{"compound": "Ta3Nb2Te4", "space_group": "Cm, monoclinic", "method": "r2SCAN meta-GGA", "remark": "doubtful: it relaxed to a cell whose proportions differ from the given one's by over 8%", "density of states N(E) averaged over approximately EF ± 0.4 eV [states/eV per atom]": 0.430, "Hill-averaged shear modulus GH [GPa]": 32.02, "Hill Young's modulus EH [GPa]": 81.43, "highest Γ-point phonon frequency of the simulation cell [1/cm]": 266.0, "excess enthalpy over a mechanical mixture of I4/m Nb5Te4 and I4/m Ta5Te4 [meV per atom]": 4.293, "Poisson's ratio (Voigt–Reuss–Hill average)": 0.272}
{"compound": "WPt5", "space_group": "R32, rhombohedral", "system": "neutral V(Pt) defect (next to 10 Pt and 2 W), cell size N_atoms = 24", "method": "HSE06 hybrid DFT", "density of states N(E) averaged over approximately EF ± 0.4 eV [states/eV per atom]": 0.619}
{"compound": "Cs2RuCl5Br", "space_group": "I4mm", "system": "neutral Br vacancy, 36-atom cell", "method": "SCAN+rVV10", "density of states N(E) averaged over approximately EF ± 0.4 eV [states/eV per atom]": 0.335, "spin polarization near the Fermi level [%]": -95.89, "total spin moment per cell [μ_B]": 6.998, "largest atomic spin magnetic moment [μ_B]": 1.409}
{"compound": "CeMnNi4", "space_group": "F-43m", "system": "K substituting for Ce, 1 in 4", "method": "DFT (PBEsol)", "density of states N(E) averaged over approximately EF ± 0.4 eV [states/eV per atom]": 1.000, "spin polarization near the Fermi level [%]": -32.18, "total spin moment per cell [μ_B]": 21.27, "largest atomic spin magnetic moment [μ_B]": 3.881}
{"compound": "Sr2Pt5Ag5", "space_group": "Pmmm, orthorhombic", "method": "DFT (PBEsol)", "density of states N(E) averaged over approximately EF ± 0.4 eV [states/eV per atom]": 0.394}
{"compound": "FePd9Sn2", "space_group": "P4/mmm, tetragonal", "system": "neutral O(i) defect, cell size N_atoms = 24", "method": "DFT (PBEsol)", "density of states N(E) averaged over approximately EF ± 0.4 eV [states/eV per atom]": 0.616, "spin polarization near the Fermi level [%]": -22.54, "total spin moment per cell [μ_B]": 8.986, "largest atomic spin magnetic moment [μ_B]": 3.380}
{"compound": "BaCaLa", "space_group": "P4/nmm, tetragonal", "system": "neutral Ca(La) defect, cell size N_atoms = 24", "method": "HSE06 hybrid DFT", "density of states N(E) averaged over approximately EF ± 0.4 eV [states/eV per atom]": 1.196}
{"compound": "Mg2InBi", "space_group": "P4/mmm, tetragonal", "system": "Sb(Bi) defect, site fraction 1/8", "method": "r²SCAN+SOC", "density of states N(E) averaged over approximately EF ± 0.4 eV [states/eV per atom]": 0.356}
{"compound": "Zr6IrSn2", "space_group": "P-62m, hexagonal", "system": "Bi(Sn) defect, site fraction 1/6", "method": "N12", "density of states N(E) averaged over approximately EF ± 0.4 eV [states/eV per atom]": 0.985}
{"compound": "V3Cr5", "space_group": "P4/mmm, tetragonal", "system": "neutral Vac(Cr) defect (next to 9 Cr and 5 V), cell size N_atoms = 32", "method": "r2SCAN meta-GGA", "density of states N(E) averaged over approximately EF ± 0.4 eV [states/eV per atom]": 0.823}
{"compound": "Co2HfCSi", "space_group": "Cmcm, orthorhombic", "method": "r²SCAN+rVV10", "density of states N(E) averaged over approximately EF ± 0.4 eV [states/eV per atom]": 0.688}
{"compound": "tungsten diphosphide", "space_group": "C2/m, monoclinic", "system": "Br(P) defect (6-fold site), site fraction 1/24", "method": "r2SCAN meta-GGA", "density of states N(E) averaged over approximately EF ± 0.4 eV [states/eV per atom]": 0.348}
{"compound": "copper thiophosphate", "space_group": "P-43m, cubic", "system": "neutral S(Cu) defect, cell size N_atoms = 32", "method": "r²SCAN+rVV10", "density of states N(E) averaged over approximately EF ± 0.4 eV [states/eV per atom]": 0.302}
{"compound": "NbNi14Zn", "space_group": "P4/mmm", "system": "Co substituting for Ni (site 4 of 5), 1 in 28", "method": "DFT (PBEsol)", "density of states N(E) averaged over approximately EF ± 0.4 eV [states/eV per atom]": 1.345, "spin polarization near the Fermi level [%]": -42.88, "total spin moment per cell [μ_B]": 11.3, "largest atomic spin magnetic moment [μ_B]": 1.042}
{"compound": "Ru7Co5", "space_group": "P3m1, trigonal", "system": "Fe(Ru) defect (site 5 of 7), 14.3% Fe doping", "method": "DFT-LDA", "remark": "not the ground state", "density of states N(E) averaged over approximately EF ± 0.4 eV [states/eV per atom]": 1.268, "spin polarization near the Fermi level [%]": -6.97, "total spin moment per cell [μ_B]": 7.786, "largest atomic spin magnetic moment [μ_B]": 1.666}
{"compound": "Mg6LaCu2", "space_group": "P4/mmm, tetragonal", "method": "r2SCAN meta-GGA", "density of states N(E) averaged over approximately EF ± 0.4 eV [states/eV per atom]": 0.523}